DFT results

gaseous Au(OH)⁺ (doublet, cation of: hydroxogold) was studied in ωB97X-D3(BJ), where its zero-point vibrational energy equals 0.292 eV.
Within ωB97X-D3(BJ), gaseous AcOMe⁺ (doublet, cation of: methyl acetate) is found to have a zero-point vibrational energy of 2.410 eV.
Within ωB97X-D3(BJ), gaseous TeMe(vinyl)⁻ (doublet, in loosely held pieces, anion of: methyl(vinyl)tellurium) (remark: the ion is at best metastable) is found to have a zero-point vibrational energy of 1.966 eV.
gaseous SnMe2(CF3) (name: dimethyl(trifluoromethyl)tin) was studied in ωB97X-D3(BJ), where its zero-point vibrational energy equals 2.326 eV.
gaseous Rh(dmae)2⁻ (singlet, anion of: bis(2-dimethylaminoethoxo)rhodium) was studied in ωB97X-D3(BJ), where its zero-point vibrational energy equals 7.865 eV.
Within ωB97X-D3(BJ), gaseous PhCN⁺ (doublet, cation of: benzonitrile) is found to have a zero-point vibrational energy of 2.676 eV.
Within ωB97X-D3(BJ), gaseous SnMe(NMe2)⁺ (doublet, cation of: (dimethylamido)(methyl)tin) is found to have a zero-point vibrational energy of 3.140 eV.
gaseous MoEtCl⁻ (sextet, rearranged, anion of: chloro(ethyl)molybdenum) was studied in ωB97X-D3(BJ), where its zero-point vibrational energy equals 1.721 eV.
gaseous Cu(vtms)⁺ (singlet, rearranged, cation of: (vinyltrimethylsilane)copper) was studied in ωB97X-D3(BJ), where its zero-point vibrational energy equals 4.228 eV.
Within ωB97X-D3(BJ), gaseous FeBr2(CO)4⁺ (doublet, cation of: dibromotetracarbonyliron) is found to have a zero-point vibrational energy of 1.001 eV.
Within ωB97X-D3(BJ), gaseous Ta(NtBu)Br⁺ (doublet, cation of: bromo(tert-butylimido)tantalum) is found to have a zero-point vibrational energy of 3.493 eV.
gaseous AlCl2(dmp) (name: dichloro(3-dimethylaminopropyl)aluminium) was studied in ωB97X-D3(BJ), where its zero-point vibrational energy equals 4.745 eV.
gaseous C3F3⁺ (singlet, cation of: trifluoropropargyl radical) was studied in ωB97X-D3(BJ), where its zero-point vibrational energy equals 0.665 eV, its minimum harmonic frequency ω_min equals 99 cm-1 and its max. harmonic vib. freq. equals 2424 cm-1.
gaseous Al(allyl)3⁻ (doublet, rearranged, anion of: tris(allyl)aluminium) was studied in ωB97X-D3(BJ), where its zero-point vibrational energy equals 5.605 eV.
Within ωB97X-D3(BJ), gaseous Sn(O2CH)⁻ (triplet, rearranged, anion of: (formato)tin) is found to have a zero-point vibrational energy of 0.606 eV, a minimum harmonic frequency ω_min of 98 cm-1 and a max. harmonic vib. freq. of 2874 cm-1.
gaseous MnCp⁺ (sextet, cation of: (cyclopentadienyl)manganese) was studied in ωB97X-D3(BJ), where its zero-point vibrational energy equals 2.296 eV.
gaseous [(AlMe2Cl)2]⁻ (doublet, rearranged, anion of: chlorodimethylaluminium dimer) was studied in ωB97X-D3(BJ), where its zero-point vibrational energy equals 3.959 eV.
gaseous ZrCl2(OH)2⁻ (doublet, anion of: dichlorodihydroxozirconium) was studied in ωB97X-D3(BJ), where its zero-point vibrational energy equals 0.719 eV, its minimum harmonic frequency ω_min equals 56 cm-1 and its max. harmonic vib. freq. equals 3977 cm-1.
Within ωB97X-D3(BJ), gaseous Rh(C5Me5)(CO) (name: carbonyl(pentamethylcyclopentadienyl)rhodium) (remark: a ground state's spin is unsure) is found to have a zero-point vibrational energy of 6.301 eV.
gaseous TaCl5(thf) (name: pentachloro(tetrahydrofuran)tantalum) was studied in ωB97X-D3(BJ), where its zero-point vibrational energy equals 3.467 eV.
gaseous NbMe⁻ (quartet, anion of: methylniobium) was studied in ωB97X-D3(BJ) (remark: a ground state's spin is unsure), where its zero-point vibrational energy equals 0.882 eV, its minimum harmonic frequency ω_min equals 362 cm-1 and its max. harmonic vib. freq. equals 3039 cm-1.
gaseous ZrOF⁺ (singlet, cation of: fluorooxozirconium) was studied in ωB97X-D3(BJ), where its zero-point vibrational energy equals 0.128 eV.
gaseous ClO3F⁺ (doublet, cation of: fluorotrioxochlorine) was studied in ωB97X-D3(BJ), where its zero-point vibrational energy equals 0.387 eV, its minimum harmonic frequency ω_min equals 170 cm-1 and its max. harmonic vib. freq. equals 1406 cm-1.
gaseous ScF (name: scandium monofluoride) was studied in ωB97X-D3(BJ), where its zero-point vibrational energy equals 0.043 eV and its harmonic frequency equals 690 cm-1.